DFT results

extra iridium atom in organosilicate glass (SiCOH) with one methyl group per three Si, total cell charge 0, mean over cells of the lowest-energy site | DFT (r2SCAN) (remark: this method missed its lab check; the glass is a bond-switching model) | first-neighbour distance of the Ir atom: 1.70 Å